[r2SCAN+rVV10//rev-vdW-DF2] the reaction CH3C(CH)O* + O* → CH3C(C)O* + OH* on Mo(321) (remark: not checked against measurements): ΔE_rxn (species adsorbed separately) = 0.01 eV
[rev-vdW-DF2] CH₂C(O)CHC(C)O* → CH₂C(CH)O* + CCO* on Ru(0001) (remark: not checked against measurements): ΔE_rxn (species adsorbed separately) = 0.13 eV
[RPBE//r2SCAN+rVV10] bare W(110), reaction BuSH → SBu* + H* (by S-H scission; BuSH = butanethiol), 1.13 nm² cell (remark: not checked against measurements): ΔE, separated reactants → adsorbed products = -2.27 eV
[r2SCAN+rVV10] amorphous SiO₂ with 4.1 OH/nm², reaction O-H* + Ru(cymene)(chd) → O-Ru(cymene)(chd·H)* (Ru(cymene)(chd) = (1,3-cyclohexadiene)(p-cymene)ruthenium) at a full inhibitor layer of (dimethylamino)trimethylsilane (bound by SiMe3(NMe2) + H* → SiC3H9* + C2H7N; 2.8 per nm²), less one molecule per cell,, 1.45 nm² periodic slab model (remark: not checked against measurements; one patch of a glass that a learned potential made; the slab has a lower form): ΔE, separated reactants → adsorbed products = -0.15 eV